Ca5Zn3 (Fmmm, no. 69), substitutional Ni on the Zn site (Ni_Zn) (8-fold site), 1 out of 12 / OFR2 (remark: doubtful: it includes the strain energy of another functional's geometry) / energy of substitution: 0.7 eV
laitakarite (Bi4Se3) (R-3m, no. 166), substitutional C on the Se site (C_Se) (3-fold site), 1 out of 12 / r2SCAN+D4 / energy of substitution: 4.7 eV
Pt4GaSn (P4/mmm, no. 123), substitutional Cd on the Ga site (Cd_Ga), 1 out of 4 / r2SCAN+SOC (remark: doubtful: it includes the strain energy of another functional's geometry) / energy of substitution: 2.0 eV
Mo2Sb3 (C2/m), Cd substituting for Sb (site 3 of 3), 1 in 18 / DFT-r2SCAN / energy of substitution: 0.9 eV
La4HfAs5 (I4, no. 79), substitutional Zn on the As site (Zn_As) (next to 2 Hf and 4 La), 1 out of 15 / PET-MAD-S 1.6 (machine-learned potential) / energy of substitution: 3.3 eV
AgTaS3 (Cmcm), Au substituting for Ag, 1 in 6 / optB88-vdW (remark: doubtful: it includes the strain energy of another functional's geometry) / energy of substitution: 0.3 eV
Pb7S2Te5 (P-1, no. 2), substitutional Ga on the Pb site (Ga_Pb) (next to 3 S and 3 Te), 1 out of 14 / SCAN+rVV10 (remark: doubtful: it includes the strain energy of another functional's geometry) / energy of substitution: 0.9 eV
Ga3AlP4 (I212121), In substituting for Al, 1 in 4 / DFT-HSE06 (remark: doubtful: it includes the strain energy of another functional's geometry) / energy of substitution: 1.0 eV